Within DFT-HSE06, SrMgYWO6 [Cm] is found to have a formation energy of -2.68 eV per atom.
Within DFT-PBEsol, TaTi2SiC4 [P3m1] is found to have a formation energy of -0.08 eV per atom.
Within DFT-PBEsol, Li2HfBr6 [R-3] is found to have an average volume per atom of 27.0 A^3/atom.
Cd2Zn3S2Se3 [Imm2] (-2.25% uniaxial strain along [010]) was studied in DFT-r2SCAN, where its largest S–ligand distance in the first coordination shell equals 2.532 Å and its average transverse strain equals 0.696 %.
Within HSE06+D3(BJ), TiSnS2Te2 [P3m1] (on the lattice of ZrSnS2Te2) is found to have a calculated E_gap of 0.00 eV.
quartz (silica) [P3_221] (+6.75% shear strain between [1-100] and [0001]) was studied in DFT-HSE06, where its frequency of the lowest Γ-point optical mode (negative values denote imaginary frequencies) equals 76.39 cm^-1.
SrZnC2O6 [R-3] was studied in DFT-PBEsol, where its C13 equals 65.51 GPa, its C33 equals 98.67 GPa, its C44 equals 30.94 GPa, its Poisson's ratio (Hill) equals 0.349, its vL (polycrystal) equals 5.844 km s⁻¹ and its isotropic aggregate VS equals 2.813 km s⁻¹.
Within MACE-MPA-0 (machine-learned potential), CdZn7Se2Te6 [Pmm2] (-1.6% biaxial strain in the (010) plane) is found to have a strain energy per atom of 3.887 meV per atom and an average of the two in-plane principal stresses (tension taken as positive) of -1.338 GPa.
Within PET-OMAD-S+D3(BJ) (machine-learned potential), Na2ZnSnS4 [I-42m] is found to have a frequency of the lowest Γ-point optical mode (negative values denote imaginary frequencies) of 61.55 cm^-1.
Within PBEsol on HSE06 bands + SOC, ordered Mg0.5Zn0.5Te [R3m] is found to have an electron mobility averaged over all directions at 300 K of 674.8 cm²/Vs, a μe,ab (300 K) of 733.2 cm²/Vs, a c-axis electron mobility at 300 K of 557.9 cm²/Vs, a p-type carrier mobility at 300 K (orientational average) of 65.48 cm²/Vs, a hole mobility perpendicular to the c axis at 300 K of 76.59 cm²/Vs and a mobility of holes in the c direction at 300 K of 43.24 cm²/Vs.
Within DFT-PBEsol, LaYCu2Ga2 [P-3m1] is found to have a (ρλ)_ab of 17.16 10⁻¹⁶ Ω m², a bulk resistivity × MFP, c direction of 15.09 10⁻¹⁶ Ω m², a Poisson's ratio (Hill) of 0.313, a vL (polycrystal) of 4.330 km s⁻¹, an isotropic aggregate VS of 2.258 km s⁻¹ and a Debye temperature from elastic constants of 277.0 K.
Within DFT-r2SCAN, Be2Zn3Se4Te [R3m] (-3% biaxial strain in the (11-20) plane, other dimensions held) is found to have a strain energy per atom of 20.87 meV per atom and an average of the two in-plane principal stresses (tension taken as positive) of -5.485 GPa.
Sr2RuRhSi2 [P-4m2] was studied in DFT-PBEsol, where its frequency of the lowest Γ-point optical mode (negative values denote imaginary frequencies) equals 104.5 cm^-1.
CaZn2O3 [P31m] was studied in PET-OMAD-S (machine-learned potential), where its frequency of the lowest Γ-point optical mode (negative values denote imaginary frequencies) equals 97.93 cm^-1.
Mg2ZnCdSe4 [Cm] was studied in DFT-r2SCAN, where its frequency of the lowest Γ-point optical mode (negative values denote imaginary frequencies) equals 45.09 cm^-1, its average electronic part of the relative permittivity equals 5.203 and its directionally averaged long-wavelength refractive index equals 2.281.
Within MS-B86bl, Hf3C2N [P-3m1] is found to have a D(E) averaged from about 0.2 eV below to about 0.2 eV above EF of 0.152 states/eV per atom.
alpha-germanium nitride (+2.4% biaxial strain in the (11-20) plane) was studied in DFT-r2SCAN, where its (11-20) out-of-plane strain equals -1.679 %.
ordered MgSe0.5S0.5 [P4/mmm] (1 + 1 superlattice) was studied in r2SCAN+D4, where its average volume per atom equals 18.8 A^3/atom.
RbSnAs [R3m] was studied in PET-MAD-S 1.6 (machine-learned potential), where its C44 equals 20.71 GPa, its Poisson's ratio (Hill) equals 0.215, its vL (polycrystal) equals 3.503 km s⁻¹, its isotropic aggregate VS equals 2.109 km s⁻¹ and its Debye temperature from elastic constants equals 215.3 K.
Al3BSb2As2 [Amm2] was studied in SevenNet-0 (machine-learned potential), where its polycrystalline shear modulus in the Voigt-Reuss-Hill approximation equals 26.73 GPa, its isotropic Young's modulus in the Voigt–Reuss–Hill (VRH) scheme equals 71.36 GPa, its highest Gamma-point phonon wavenumber of the calculated cell equals 560.1 cm^-1, its mixing energy relative to Al3BSb4 and Al3BAs4 in the Amm2 structure equals 0.156 meV per atom, its Poisson's ratio (Hill) equals 0.335 and its estimated Vickers hardness (empirical correlation) equals 4.036 GPa.
LaRhGa5 [P4/mmm] was studied in DFT-PBEsol, where its frequency of the lowest Γ-point optical mode (negative values denote imaginary frequencies) equals 71.25 cm^-1, its phonon-limited basal-plane resistivity at 300 K equals 16.53 μΩ·cm, its c-axis resistivity due to electron-phonon scattering at 300 K equals 25.64 μΩ·cm, its λ equals 0.413 and its conduction-electron mean free path at 300 K equals 8.440 nm.
pyrite-type GeN2 (at 10 GPa) was studied in DFT-PBEsol, where its calculated smallest direct gap equals 3.274 eV.
Within DFT-HSE06, ordered CdS0.2Te0.8 [I-4] is found to have a calculated E_gap of 1.52 eV.
Within TPSS, SrAlO3 [Pm-3m] is found to have a calculated E_gap of 0.00 eV.